DFT results

free-standing (001) slab of tetragonal (P42/nmc) HfO₂ with 6 cation layers, hkl in the 3.6 × 3.6 × 5.2 Å cell setting, 1 HCl/25 Å² adsorbed on each face; LDA on r2SCAN+rVV10 geometries (remark: not checked against measurements; the film left that phase as it relaxed, and what it became depends on the search; sensitive to the arrangement of H); abs(E_vac(top face) − E_vac(bottom face)) 0.00 eV
freestanding (111)-oriented brookite (Pbca) TiO₂ film 4 cation layers thick, hkl in the 9.2 × 5.4 × 5.1 Å cell setting, 7 H₂O/74 Å² adsorbed on each face; r2SCAN on r2SCAN+rVV10 geometries (remark: not checked against measurements; some molecules are loosely bound and turn easily; sensitive to the arrangement of H); abs(E_vac(top face) − E_vac(bottom face)) 0.02 eV
free-standing (100) slab of tetragonal (P42/nmc) Hf₀.₅Zr₀.₅O₂ with 8 cation layers, orientation given for a 3.6 Å × 3.6 Å × 5.2 Å cell, alternating hafnium and zirconium planes, biaxial strain ε = -3%, bare surfaces; PBEsol on r2SCAN+rVV10 geometries (remark: not checked against measurements; the film left that phase as it relaxed, and what it became depends on the search); abs(E_vac(top face) − E_vac(bottom face)) 0.00 eV